- YAG (Y₃Al₅O₁₂) in Ia3̄d, Ga_Al center, Wyckoff position 24d, coordinated by 4 O at an average distance of 1.77 Å: HSE (remark: this charge state isn't settled) closest gallium–oxygen distance, charge state 0 1.84 Å, off-center displacement of Ga (charge state 0) 0.00 Å
- rutile GeO₂, Ga_Ge center: HSE closest gallium–oxygen distance, charge state 0 1.88 Å, off-center displacement of Ga (charge state 0) 0.11 Å, closest gallium–oxygen distance, charge state -1 1.94 Å, off-center displacement of Ga (charge state -1) 0.00 Å